cubic diamond (C), Zn_C center, charge 0, spin 1, about C2v symmetry, nucleus: C with 4 C at 1.53 to 1.55 Å, 4.53 Å from the atom with the most spin, mean of 4 alike; PBEsol on HSE06 geometries; ¹³C isotropic hyperfine parameter a_iso 5.14 MHz; ¹³C anisotropic hyperfine parameter b (A∥ = a + 2b) 1.19 MHz; Voronoi atomic spin population ρ 0.017 electrons
zinc-blende SiC, (V_Si–C_Si) defect complex, 3C polytype, charge -1, spin 3/2, about Cs symmetry, nucleus: C with 3 Si at 1.83 Å, 3.38 Å from the atom with the most spin, mean of 2 alike; PBEsol on HSE06 geometries; ¹³C isotropic hyperfine parameter a_iso 38.7 MHz; ¹³C anisotropic hyperfine parameter b (A∥ = a + 2b) 14.7 MHz; Voronoi atomic spin population ρ 0.522 electrons